According to PBEsol ΔSCF on r2SCAN geometries, a Zn–H defect pair (Zn$_{\mathrm{Ga}}$–H$_{\mathrm{i}}$) in InGaZnO$_{4}$ (IGZO) (P2/m) (Ga and Zn ordered in rows, charge 0, atom: O with 1 Ga at 1.86 Å and 3 Zn at 1.94 to 2.23 Å, 1.9 Å from the defect) (remark: such values missed their lab check) has an O 1s BE shift referenced to the same crystallographic site in the pristine host of -0.32 eV and an O 1s XPS chemical shift vs. the mean of all oxygen sites in the defect-free crystal of -0.06 eV.